Simulation summary

ZnScInS3 (#63) by r²SCAN → calculated energy band gap 1.6 eV